formula, space group, case, functional, result
rock-salt HfC, Fm-3m, "Na substituting for Hf, 1 in 16", HISS, DOS within ~0.4 eV of E_F 0.189 states/eV per atom
Ti2O3, Immm, "Zr substituting for Ti, 25% Zr", r2SCAN, DOS within ~0.4 eV of E_F 0.536 states/eV per atom
LaAu4, I4/mmm, -, MS-B86bl, DOS within ~0.4 eV of E_F 0.382 states/eV per atom
Ca3ZnAl3Ge2, P-62m, "neutral Zn-on-Ge antisite, 27-atom cell", HSE12s+SOC, DOS within ~0.4 eV of E_F 0.275 states/eV per atom
La3Co2In4, P3, "neutral La vacancy, 27-atom cell", HSE06, DOS within ~0.4 eV of E_F 0.343 states/eV per atom; spin polarization near E_F -9.31 %; net magnetic moment of the simulation cell (spin only) 7.814 μ_B; maximum local spin moment 2.014 μ_B
Ba2ZnSi3, Fmmm, "Zn-site Cu (CuZn), 1 of 4 replaced", r²SCAN-L, DOS within ~0.4 eV of E_F 0.393 states/eV per atom
C15 GdNi2, -, "Gd-site Lu (LuGd), 1 of 8 replaced", HSE06, DOS within ~0.4 eV of E_F 0.448 states/eV per atom; spin polarization near E_F 43.70 %; net magnetic moment of the simulation cell (spin only) 48.9 μ_B; maximum local spin moment 7.434 μ_B
WTi3O8, Pmm2, "neutral F interstitial defect (F(i)), supercell of 24 atoms", r²SCAN+rVV10, DOS within ~0.4 eV of E_F 0.250 states/eV per atom; spin polarization near E_F 38.92 %; net magnetic moment of the simulation cell (spin only) 2.764 μ_B; maximum local spin moment 0.503 μ_B
Sc4AgAl3, Pmmm, "neutral Sc vacancy (VSc) (next to 2 Ag and 6 Al), supercell of 32 atoms", HSE06, DOS within ~0.4 eV of E_F 0.460 states/eV per atom
SrGa6, P4/mmm, -, r²SCAN-L, DOS within ~0.4 eV of E_F 0.289 states/eV per atom
Ge3Bi2S6, Cm, "S-site Cl (ClS) (site 3 of 6), 1 of 18 replaced", HSE06, DOS within ~0.4 eV of E_F 0.144 states/eV per atom
ZrTiNb2Ni4Si8, I4mm, -, HSE06, DOS within ~0.4 eV of E_F 0.414 states/eV per atom
TaMoIr2, P4/mmm, "neutral Ta vacancy (VTa), supercell of 32 atoms", HSE06, DOS within ~0.4 eV of E_F 0.669 states/eV per atom
CaY3Pt8, P3m1, -, MS-B86bl, DOS within ~0.4 eV of E_F 0.627 states/eV per atom
NbSe2, P63/mmc, -, MGGAC, DOS within ~0.4 eV of E_F 0.606 states/eV per atom
Nb5Te4, I4/m, "Nb-site Ga (GaNb) (12-fold site), 1 of 25 replaced", HISS, DOS within ~0.4 eV of E_F 0.223 states/eV per atom